Simulation summary

TASK predicts that AgZnCdTlS4 (#5) has a calculated bandgap of 1.35 eV.
DFT (LDA) predicts that a sheet of Hf3TiS8 has a valence band maximum below the vacuum level of 6.34 eV.
hybrid DFT (HSE06) gives SrZnO2 (#166) a lattice parameter a of 3.827 Å, a lattice parameter c of 18.01 Å, a mass density of 4.033 g/cm^3, an average nearest-neighbor distance ⟨d_NN⟩ of 1.950 Å, a shortest O nearest-neighbour distance of 1.753 Å and a longest center-to-vertex distance in the O coordination polyhedron of 1.753 Å.
DFT (r2SCAN) gives SbNiF6 (R-3) (at 4.5 GPa) a volume per atom of 12.1 Å³ per atom.
hybrid DFT (HSE06) gives MgZn4S4Te (#44) a mass density of 4.058 g/cm^3, an average nearest-neighbor distance ⟨d_NN⟩ of 2.403 Å, a lattice parameter a of 3.960 Å, a unit-cell parameter b of 3.986 Å, a lattice parameter c of 28.09 Å and a Mg-site bond length averaged over the 4 nearest neighbours of 2.581 Å.
SevenNet-0+D3(BJ) (machine-learned potential) predicts that C10H12As2O8S2 (#2) has a formation energy from the elements of -0.46 eV/atom.
r2SCAN-L gives ScZr2Au3Al3 (#38) (biaxial ε_∥ = -1%, (001) plane) a density of electronic states g(E) within roughly 0.2 eV on either side of the Fermi level of 0.395 states/eV per atom, a strain-induced change in total energy of 2.523 meV atom⁻¹ and a mean in-plane normal stress in the tension-positive convention of -2.092 GPa.
PET-OMat-S (machine-learned potential) predicts that MnCo2Al2Ga2 (#115) has a total-energy difference E − E(ordered P4mm) of -0.250 meV atom⁻¹.